DFT results

Task: estimate the r²SCAN+U result for AgNiCrF6 (space group P-31c) (remark: without LO-TO splitting).
Answer: ω_max(Γ) 581 cm-1

Task: estimate the HSE06+SOC result for holes in Ba2Sr3CaMg2Si4O16 (space group Pm).
Answer: Seebeck coefficient (1e+18 cm⁻³ doping, 900 K) 853 uV/K, Seebeck coefficient (1e+19 cm⁻³ doping, 900 K) 655 uV/K, Seebeck coefficient (1e+20 cm⁻³ doping, 900 K) 457 uV/K and Seebeck coefficient (1e+21 cm⁻³ doping, 900 K) 259 uV/K